Q: What does PBE0 give for Y at the Zr position in ordered Hf0.5Zr0.5O2 (Pc) (an ordered alloy) (remark: the host may rearrange around Y_Zr(+1))?
A: The (+1/0) level relative to the valence band maximum is 0.80 eV.